Calculated properties

Within DFT (r2SCAN), oxygen on the silicon site at the undissociated 60° dislocation in silicon (Si) [No. 227] (Burgers vector 1/2⟨110⟩, line along ⟨110⟩, glide plane (111), core structure: glide set, with a 5/7 ring and its core atoms paired along the line, one defect per 15.4 Å of line) (remark: this method missed its lab check) is found to have a segregation energy to the dislocation with EF at VBM + 0.21 eV, sign chosen so that positive means attraction of 2.96 eV and a segregation energy to the dislocation with EF at VBM + 0.34 eV, sign chosen so that positive means attraction of 2.96 eV.
Within r2SCAN molecular dynamics, one impact of a neutral 25 eV Ar atom on bare amorphous Al2O3 (incident along the normal, on a line that passes 0.79 Å from O 0.6 Å below the top and 0.88 Å from Al 1.2 Å below the top, slab at 0 K, depths below the host's highest atom, negative above it) (remark: one trajectory, not a mean; a learned potential made the glass) is found to have an E_kin of the slab at 1.2 fs of 0.00 eV, an E_kin of the slab at 7.1 fs of 0.00 eV, an E_kin of the slab at 13.1 fs of 0.06 eV, an E_kin of the slab at 19.5 fs of 1.98 eV, an E_kin of the slab at 27.5 fs of 7.02 eV and an E_kin of the slab at 31 fs of 10.09 eV.
Within HSE06 on r2SCAN geometries, an H atom (neighbours Zn at 1.65 Å (which has 3 O), Ga at 1.73 Å (3 O); nearest O at 2.48 and 2.84 Å) at an O vacancy holding one H (charge 0; as H on metal; the missing O was bonded to 2 Ga and 1 Zn; nearest metals Ga at 1.7 Å, Ga at 1.8 Å, Zn at 2.0 Å, Zn at 3.8 Å and In at 3.8 Å) in InGaZnO₄ with an amorphous structure (remark: not checked against measurements; a learned potential made the glass; it may ionize in a larger cell; this form is never the stable one in HSE06) is found to have a ¹H a_iso of 230 MHz, a ¹H A-tensor principal value (smallest by absolute value) of 226 MHz, a ¹H hyperfine coupling tensor principal component (intermediate in magnitude) of 228 MHz and a largest-magnitude principal value of the ¹H hyperfine tensor of 235 MHz.
The reaction Si-O + HBr → Si-Br + H-O of one molecule with one Si-O bond in amorphous-phase MgSiO₃ (at one 1.61 Å bond picked as typical, with the attacked Si bonded to 4 O, and the leaving O to 1 Si and 2 Mg at angles of 112° and 125° to the bond) was studied in r2SCAN+rVV10 (remark: this method missed its lab check on reaction energies; a learned potential made the glass; other bonds change too; the search is unsure in glasses with a metal; the molecule splits at another bond first; counted from a lower form of the glass), where its product-state energy with the free molecule plus empty glass as the zero of energy (negative = more stable) equals 1.29 eV.
Si(OCH₃)₄ + GeH₄ → SiH(OCH₃)₃ + GeH₃OCH₃ (gas-phase ligand exchange) was studied in ωB97M-V//ωB97X-D3(BJ) (remark: not checked against measurements), where its enthalpy change of the reaction at 298 K equals 102.9 kJ/mol, its Gibbs free energy of the products relative to the reactants at 100 °C and 1 bar equals 86.0 kJ/mol, its Gibbs free energy of the products relative to the reactants at 200 °C and 1 bar equals 81.0 kJ/mol, its Gibbs free energy of the products relative to the reactants at 300 °C and 1 bar equals 75.9 kJ/mol and its Gibbs free energy of the products relative to the reactants at 400 °C and 1 bar equals 70.8 kJ/mol.
A surface Al atom (bonded to 3 N; 1.8 Å below the adsorbate-free surface's top heavy atom; one of 2 alike) beside intact adsorbed aniline on (0001) surface of AlN with three fluorine atoms for every four outermost aluminum atoms (coverage 1.00 per nm²) was studied in r2SCAN ΔSCF on r2SCAN+rVV10 geometries (remark: its lab check passed, but had no case like this; the slab has an unscreened polarization field; the slab's own field lowers the top's lines by roughly 0.55 eV against the substrate's; a bond of the surface opens), where its Al 2p3/2 BE shift from the substrate signal equals 0.56 eV and its Al 2p3/2 core-level shift excluding final-state screening, relative to the same line of the substrate equals 0.62 eV.
Within binary-encounter-Bethe (BEB) theory on G0W0 levels//ωB97X-D3(BJ), gaseous Mo(NMe2) (name: (dimethylamido)molybdenum) (remark: not checked against measurements) is found to have a Maxwell-averaged electron ionisation rate coefficient ⟨σv⟩ at Te = 2 eV of 1.9e-15 m³/s, a Maxwell-averaged electron ionisation rate coefficient ⟨σv⟩ at Te = 3 eV of 9.1e-15 m³/s, a Maxwell-averaged electron ionisation rate coefficient ⟨σv⟩ at Te = 5 eV of 3.9e-14 m³/s and a Maxwell-averaged electron ionisation rate coefficient ⟨σv⟩ at Te = 10 eV of 1.5e-13 m³/s.
Within rev-vdW-DF2, the decomposition of surface-bound CH₂CHCH(CH₂)O to surface-bound CH₂CHCHCH₂ and oxygen adatom on Ir(100) is found to have a d(C–O) at the transition state for the bond being cleaved of 2.11 angstrom, a rigid-slab imaginary frequency at the first-order saddle point, given as a positive number of 311 cm⁻¹, a q_Bader(ads) at the TS of -0.71 e and a ΔZPE‡ (forward) of -0.09 eV.
The (Cl(O)–Hᵢ) defect complex in monoclinic zirconium dioxide [No. 14] (charge -1, spin 1/2, on the O site with 3 Zr at a mean 2.09 Å, about C1 symmetry, nucleus: Zr with 6 O at 2.04 to 2.38 Å, 1 H at 2.11 Å and 1 Cl at 2.73 Å, 3.56 Å from the atom with the most spin) was studied in DD-PBE0 on HSE06 geometries (remark: not checked against measurements), where its ⁹¹Zr quadrupole coupling constant CQ equals -38.9 MHz.
Within DFT (PBEsol), the band of the skeletal bend at C bonded to Mo and O (mixed with the skeletal bend at Mo bonded to five C and N; one mode per cell) at the reacting site after the step Mo(CO)6 → Mo(CO)5* + CO on β-Si₃N₄(0001) covered with NH₂ (6.0 nm⁻²) and NH (6.0 nm⁻²) (1.5 nm² cell) (remark: such values missed their lab check in r2SCAN+rVV10; the product may have lower forms) is found to have a harmonic frequency of 476 cm⁻¹.
The reaction Si2H6(g) → SiH3* + SiH3* (dissociative adsorption; the two halves go to the two atoms of one dimer) at whichever two nearby dimer atoms give the lowest path (bare Ge and bare Ge) on adsorbate-free Ge(001)-(2×1) strained biaxially by −3.0% in the surface plane (2.41 nm² cell) was studied in r2SCAN+rVV10 (remark: not checked against measurements), where its reactant adsorption energy (negative if bound) equals -0.54 eV and its energy of reaction, from isolated reactants to product equals -1.94 eV.
CHNH adsorbed on Al-terminated D023-ZrAl3(110) was studied in r2SCAN+rVV10//rev-vdW-DF2 (remark: the same calculation in rev-vdW-DF2 missed its lab check), where its E_form (ref. CH₄(g), NH₃(g), H₂(g)) equals 1.16 eV.
MoOF₄(ads) → MoOF₃(ads) + F(ads) on Mo(110) at a F precoverage of 10.7 nm⁻² (1.12 nm² cell) was studied in RPBE//rev-vdW-DF2 (remark: the layer has a lower arrangement that the search missed; the layer rearranges into a higher form than its reference, and a lower one may exist), where its saddle-point energy with respect to the gaseous reactant equals -0.38 eV and its ΔEa,app (covered − clean), with gas-phase reference states equals 1.26 eV.
amorphous indium gallium zinc oxide (In:Ga:Zn = 4:1:1 in atomic ratio) with interstitial hydrogen (174-atom sample no. 2) was studied in HSE06 + transition-state theory with r2SCAN prefactors (remark: a learned potential made the glass; the activation energy is too high, to judge by measurements), where its log10 of the defect diffusion coefficient in cm²/s for charge state +1 at 100 °C equals -17.6, its log10 of the defect diffusion coefficient in cm²/s for charge state +1 at 200 °C equals -14.3 and its log10 of the defect diffusion coefficient in cm²/s for charge state +1 at 300 °C equals -12.1.
An In atom (bonded to 6 O at 2.12 to 2.52 Å) in amorphous oxide of In and Zn in the atomic ratio 2:1 (defect-free, quenched sample 8) was studied in LAK on r2SCAN geometries (remark: such values missed their lab check, which had only other elements; a learned potential made the glass; the sign means little, as η is near 1), where its C_Q (e²qQ/h) of ¹¹⁵In equals 105 MHz.
Within ωB97M-V//r2SCAN+rVV10, the reaction O-Ti(OiPr)3* + H2O → O-Ti(OH)(OiPr)2* + iPrOH (co-reactant's ligand exchange; following O-H* + Ti(OiPr)4 → O-Ti(OiPr)3* + iPrOH; the grafted Ti is bonded to two O and one OH of the surface) on amorphous Ta2O5 with 4.7 OH per nm² (1.27 nm² cell) (remark: not checked against measurements; one patch of a glass that a learned potential made) is found to have a reactant adsorption energy (negative if bound) of -0.73 eV, a reaction energy from separated reactants to separated products of 1.14 eV, a reaction energy at the most stable site found, from separated reactants to separated products of 0.15 eV, a reaction energy to the adsorbed product state, referenced to the separated reactants, before desorption of 0.25 eV and a desorption energy of the gas-phase product of 0.88 eV.
Rh(W) in tungsten carbide (WC) [No. 187] was studied in PBEsol on r2SCAN geometries (remark: not checked against measurements), where its solution energy of Rh relative to bulk Rh and bulk W equals 2.14 eV.
Within LAK on r2SCAN geometries, an O atom (bonded to 3 In at 2.04 to 2.10 Å) in amorphous oxide of In and Ga in the atomic ratio 1:1 (defect-free, quenched sample 6) (remark: such values missed their lab check; a learned potential made the glass) is found to have a nuclear quadrupole coupling constant C_Q of ¹⁷O of 4.65 MHz.
the surface step Ni(CH₂CHCH₂)₂* + H* ⟶ Ni(CH₂CHCH₂)* + CH₃CHCH₂* on NiAl(100) terminated by Al was studied in r2SCAN+rVV10//rev-vdW-DF2 (remark: the same calculation in rev-vdW-DF2 missed its lab check; only an estimate, as no saddle converged), where its barrier height from the separately adsorbed reactants equals 1.16 eV.
Within B3LYP-D4/C-PCM with no outer waters, the aqueous [Mn(NH₃)₅(H₂O)]³⁺ ion (octahedral, quintet) is found to have a shortest Mn–NH3 bond length of 2.044 angstrom, a longest Mn–NH3 bond length of 2.243 angstrom and a d(Mn–OH2) of 2.294 angstrom.
An O atom (neighbours Ga at 1.83 Å (which has 4 O), In at 2.14 Å (7 O), In at 2.33 Å (5 O); H at 2.24 Å; 2.24 Å from the defect) at an O vacancy holding one H (charge -1; as H on metal; the missing O was bonded to 2 In and 1 Ga; nearest metals Ga at 1.6 Å, In at 1.9 Å, In at 2.4 Å, In at 3.1 Å and Ga at 3.1 Å) in amorphous oxide of In and Ga in the atomic ratio 2:1 was studied in r2SCAN ΔSCF (remark: not checked against measurements; a learned potential made the glass; metals trap two of the electrons, and in HSE06 such forms are almost never as stable as charge +1; without the cell's charged background, about 0.2 eV higher per unit of positive charge), where its ΔEB(O 1s) with respect to the pristine-film O average equals -0.18 eV.
A surface In atom (bonded to 5 O, and to N of the adsorbate; 0.9 Å below the adsorbate-free surface's top heavy atom; one of 2 alike) beside intact adsorbed Hf(NEtMe)4 on clean (111) facet of bixbyite-structured In₂O₃ (coverage 0.56 per nm²) was studied in r2SCAN+rVV10, where its minimum In–O bond length equals 2.14 angstrom, its max. In-O bond distance equals 2.31 angstrom and its substrate–adsorbate bond distance d(In–N) equals 2.31 angstrom.
CH3C(C)(CH2)NH2 adsorbed on Pt(111) was studied in rev-vdW-DF2 (remark: this method missed its lab check), where its E_form (ref. CH₄(g), NH₃(g), H₂(g)) equals 3.17 eV.
Within PBEsol on rescaled r2SCAN geometries, an isolated 3.07 nm thick (111) slab of scandium trialuminide (Al₃Sc) [No. 221] (13 atomic layers, with 3.5 F atoms/nm² adsorbed in an ordered layer on the top face) (remark: not checked against measurements) is found to have an E_ads per F atom (vs. ½ F₂, negative = exothermic, ZPE excluded) of -4.36 eV.
Within LDA on r2SCAN+rVV10 geometries, the 6-cation-layer rutile (P42/mnm) TiO₂(110) slab in vacuum (2×1 cell, bare, doped with 1 Ba for Ti and 1 O vacancy per 38 Å² cell, dopants in the outermost cation layer) (remark: the same calculation in r2SCAN+rVV10 missed its lab check) is found to have a Ba segregation energy relative to the film center, negative if favourable of -1.731 eV per Ba.
the aqueous oxidation of the Si-H bond of Si(SiH3)2(OH)-H (a cluster model of silicon) by H2O2 with HF (3 further explicit waters, etchant at 1 mol/L, its parts already together, multistep oxidation) was studied in ωB97M-V/SMD//B3LYP-D4 (remark: this method missed its lab check; in ωB97M-V/SMD it lies below a neighboring minimum, so is no barrier from that side), where its first transition-state free energy with respect to infinitely separated reactants (silicon–oxygen bond formation and hydrogen transfer, 25 °C) equals 67.3 kJ/mol.
I on P's site in zinc-blende GaP [F-43m] (with the pure elements as reservoirs) was studied in r2SCAN with HSE06 band edges (remark: not converged with the cell's size; not checked against measurements), where its defect formation energy with EF halfway between the VBM and CBM equals 2.60 eV and its ground-state defect charge for EF − EV = Eg/2 equals 2 e.
the reaction Ru(dmpd)2* + O* → Ru(CH3C(CH2)CHC(CH2)CH2)(dmpd)* + OH* on Ru(10-15) precovered with 5.9 O per nm² (1.69 nm² cell, dmpd: 2,4-dimethylpentadienyl) was studied in RPBE//rev-vdW-DF2 (remark: the layer rearranges into a higher form than its reference, and a lower one may exist; the search may have missed a lower arrangement of the layer; it binds differently on the clean surface; the clean surface's cell may differ in width), where its ΔEa,app (covered − clean), with gas-phase reference states equals 2.09 eV.
An O atom (bonded to 2 Ga and 2 Zn; to 2 Ga and 1 Zn without the defect; 3.75 Å from the defect) at interstitial H (charge -1; as H on metal; nearest metals Ga at 1.5 Å, Zn at 2.1 Å, Ga at 2.7 Å, Zn at 2.9 Å and Ga at 3.1 Å) in amorphous oxide of Ga and Zn in the atomic ratio 1:1 was studied in HSE06 on r2SCAN geometries (remark: such values missed their lab check; a learned potential made the glass; usually not the lowest form at this charge; includes a lasting rearrangement of the glass), where its nuclear quadrupole coupling constant C_Q of ¹⁷O equals 3.18 MHz.
Within harmonic transition-state theory on optB88-vdW//rev-vdW-DF2, the decomposition of MoN(PF₃)₃* to Mo(PF₃)₃* + N* on the Mo/N-terminated (001) surface of β-Mo₂N (remark: the same calculation in rev-vdW-DF2 missed its lab check on barriers) is found to have a log10 kb (s⁻¹ per site, unit coverages) at 300 °C of 8.3.
Within PBEsol on rescaled r2SCAN geometries, sulfur trapped by the gold vacancy in purple gold (AuAl₂) [No. 225] (S next to 8 Al) (remark: not checked against measurements; the lowest interstitial has a host atom off its site, which may take a high barrier to reach; in the undisturbed crystal it would dissolve less, bind to vacancies more strongly and perhaps move faster) is found to have a ZPE-uncorrected E_bind(S_i–vacancy) with attraction taken as positive of 3.08 eV and a trapping energy of interstitial sulfur at the vacancy (positive if trapping is favourable, including r2SCAN zero-point energy) of 3.10 eV.
N diffusion along the coincidence interface of Ru(0001) with Ti(0001) (matched at 16:13 surface cells, rotated by 13.9°, Ti strained by 2.2% and 2.2%) was studied in RPBE (remark: the same calculation in r2SCAN missed its lab check; an idealized interface; the defect probably lies lower away from the interface), where its Q along [21̄1̄0] (formation + migration) equals 0.42 eV, its Q along [011̄0] (formation + migration) equals 0.42 eV, its change in diffusion activation energy from bulk to boundary (direction of lowest activation energy) equals -0.46 eV and its ΔQ + E_seg for the direction of lowest activation energy, with ΔQ = Qgb − Q_bulk equals -4.04 eV.